Calculated properties

## cubic FeTl12 (space group Im-3)
PBEsol results
heat of formation: 0.18 eV/atom

## tetragonal Np2Pt2Tl (space group P4/mbm)
LDA results
remark: not the ground state
heat of formation: -0.08 eV/atom